elementary step BH₂OC(CH₃)(CHC(CH₃)(O))* → BHOC(CH₃)(CHC(CH₃)(O))* + H* over the Mo(110) slab / RPBE//rev-vdW-DF2 (remark: a lower, chelated state may have been missed) / activation barrier from the adsorbed reactant: 0.17 eV